DFT results

We ran SCAN on ScZrNO2 (Imma, orthorhombic) and found that its m_e* is 0.37 m_0.
We ran DFT-r2SCAN on PbZrSn2O7 (P2_1/m, monoclinic) and found that its m_e* is 0.76 m_0.
We ran TPSS on HfPtS3Te (P3m1) (+3% uniaxial strain along [0001]) and found that its m_e* is 0.63 m_0.
When WOBr2I2 (P1, triclinic) is calculated with rev-vdW-DF2, the m_e* is 0.41 m_0.
We ran r²SCAN+D3(BJ) on C22H18O2 (P-1, triclinic) (under 4 GPa pressure) (remark: doubtful: the cell isn't fully relaxed) and found that its m_e* is 4.02 m_0.
We ran DFT-PBEsol on NaScO2 (R-3m, rhombohedral) (using the NaYbO2 cell parameters) and found that its m_e* is 1.44 m_0.
We ran DFT-PBEsol on Na2CN2 (C2/m, monoclinic) (+2% biaxial strain in (001), no Poisson relaxation) and found that its m_e* is 0.70 m_0.
When COSe (R3m, rhombohedral) is calculated with r²SCAN+D3(BJ) (remark: doubtful), the m_e* is 1.51 m_0.